Computed values

| Formula | Symmetry | Theory | Result |
|---|---|---|---|
| La2AuAs2O | C2/m | DFT (r2SCAN) | r2SCAN E_g w/o SOC 0.09 eV |
| FePt6Zn5 | Immm | DFT (r2SCAN) | second-order elastic constant C11 279 GPa; second-order elastic constant C12 169 GPa; second-order elastic constant C13 157 GPa; second-order elastic constant C22 243 GPa; second-order elastic constant C23 174 GPa; second-order elastic constant C33 282 GPa |